Calculated properties

β-Ga2O3 [C2/m], Li on Ga's site, tetrahedral Ga site, charge -2
functional: r2SCAN + T-matrix
remark: not checked against measurements; the defect's scattering is probably a little low; a charged defect's resonance can depend on the cell's size; the change in the bonds probably reaches beyond the atoms calculated
f_res,min from the phonon scattering phase shifts, sharp or broad resonance: 5.8 THz

monoclinic HfO2 [P2_1/c], titanium–lithium defect pair (Ti_Hf–Li_i), total magnetic moment 1 μB for q = +2 and 0 μB for q = +1
functional: DD-r2SCAN + one-dimensional multiphonon theory with HSE06 coupling
remark: the same atoms are lower as another defect; the host also self-traps holes; from an extrapolated curve; such values missed their lab check badly, and real capture can be far faster
direct nonradiative multiphonon hole capture cross section at T = 300 K, initial charge state +1: 2.1e-19 cm²

(101) surface of α-cristobalite SiO2 with 4.9 Q³ silanols per nm², reaction La-O-H* + SiH(NMe2)3 → La-O-SiH(NMe2)2* + HNMe2 (next cycle's ligand exchange; following O-H* + LaCp3 → O-La(C5H5)2* + CpH and then O-La(C5H5)2* + H2O → O-La(C5H5)(OH)* + CpH and then O-La(C5H5)(OH)* + H2O → O-La(OH)2* + CpH; the grafted La is bonded to two O and two OH of the surface), A_cell = 1.63 nm²
functional: rev-vdW-DF2//r2SCAN+rVV10
remark: r2SCAN+rVV10 missed its lab check on barriers; a higher saddle may lie on the way; the by-product is still bonded; the reference surface relaxed to a lower form; the starting fragment isn't quite the equation's
reverse activation energy relative to the adsorbed products: 0.63 eV
effective barrier with desorption included (largest climb from any state to a later one along the reaction path): 0.59 eV

otherwise H-terminated Ge(001)-(2×1), reaction PH2* + H* → PH* + H2(g) (elimination from an adsorbed fragment; the group's H leaves with the other site's H) at neighbouring atoms of two dimers in one row (Ge-PH2 and Ge-H), in-plane supercell area 2.56 nm²
functional: transition-state theory on HSE06-D3(BJ)//r2SCAN+rVV10
remark: not checked against measurements; a spin crossing wasn't calculated
log10 of the rate constant in s⁻¹ at 300 °C: -3.5
log10 of the rate constant in s⁻¹ at 400 °C: -0.7
log10 of the rate constant in s⁻¹ at 500 °C: 1.3

ZB AlN:Ti,C (8.33% of cations replaced by Ti, 8.33% of anions by C), fully relaxed Al44Ti4C4N44 supercell, one special quasi-random structure
functional: LDA
remark: the same calculation in HSE06 missed its lab check
theoretical electronic band gap (counting any defect levels): 2.24 eV

amorphous In-Ga-Zn oxide (In:Ga:Zn = 2:3:1), O atom (of a hydroxyl; neighbours Zn at 1.97 Å (which has 4 O), In at 2.14 Å (5 O), In at 2.55 Å (6 O); H at 0.974 Å; 0.97 Å from the defect) at interstitial H (charge +1; as a hydroxyl; nearest metals Zn at 2.3 Å, Ga at 2.6 Å, In at 2.6 Å, In at 2.7 Å and Ga at 2.9 Å)
functional: HSE06 on r2SCAN geometries
remark: such values missed their lab check; a learned potential made the glass
C_Q(¹⁷O): -4.41 MHz
EFG asymmetry parameter η: 0.63

H⁺ release from aqueous [Ba(H3SiO4)(H2O)8]⁺ to form dissolved [Ba(H2SiO4)(H2O)8], ligand, in any protonation state: silicate
functional: r2SCAN-D4/SMD//B3LYP-D4 with no outer waters and a literature proton hydration energy
remark: the same calculation in ωB97M-V/SMD missed its lab check; the method's mean absolute error on like measurements is 4.0 log units
pK_a at 25 °C: 15.4

thermal ALD of Mo5Si3 on Si-terminated Mo5Si3(110) using MoH2Cp2 and SiH3Cl dosed in that order, doses: 10 Pa for 2 s then 100 Pa for 10 s, with 5 s purges
functional: a mean-field microkinetic model on optB88-vdW//rev-vdW-DF2 (worse than guessing on published processes)
remark: this model missed its lab check; the model has no sink for the precursor's carbon, so any that stays limits growth; no growth of Mo5Si3, with solid C favoured; that may be false, as this functional puts deposition too far uphill
net Mo loading per cycle at T = 100 °C: 0.00 atoms/nm²
net Si loading per cycle at T = 100 °C: 0.00 atoms/nm²
net Mo loading per cycle at T = 200 °C: 0.00 atoms/nm²
net Si loading per cycle at T = 200 °C: 0.00 atoms/nm²